Simulation summary

tetragonal Zn₄CaSi₃ (P4/mmm, tetragonal), As substituting for Si (5-fold site), 16.7% As by PBEsol → electronic density of states near the Fermi level (within about 0.4 eV) 0.227 states/eV per atom
monoclinic Co₄Mo (C2/m, monoclinic) by r²SCAN+rVV10 → electronic density of states near the Fermi level (within about 0.4 eV) 0.852 states/eV per atom, spin polarisation in the vicinity of the Fermi level -61.19 %, maximum spin magnetic moment on a single atom 1.566 μ_B
tetragonal PdBaGeSi₂ (I4mm, tetragonal), neutral Pd antisite on the Si site, 45-atom cell by r²SCAN-L → electronic density of states near the Fermi level (within about 0.4 eV) 0.359 states/eV per atom
rhombohedral BiGaCdTe (R3m, rhombohedral) by r2SCAN → electronic density of states near the Fermi level (within about 0.4 eV) 0.057 states/eV per atom
tetragonal RuZr₂Ge₂ (P4/mbm, tetragonal) by r2SCAN → electronic density of states near the Fermi level (within about 0.4 eV) 0.389 states/eV per atom
monoclinic Sn₂NbZrS₈ (Pm, monoclinic), Bi substituting for Sn (site 2 of 2), 1 in 8 by HSE06+D3(BJ) → electronic density of states near the Fermi level (within about 0.4 eV) 0.152 states/eV per atom
PdGa4Al (I4/mcm), Cd substituting for Al, 12.5% Cd by HISS → electronic density of states near the Fermi level (within about 0.4 eV) 0.202 states/eV per atom
hexagonal Ru₆Nb₇B₈ (P6/m, hexagonal) by r2SCAN → electronic density of states near the Fermi level (within about 0.4 eV) 0.370 states/eV per atom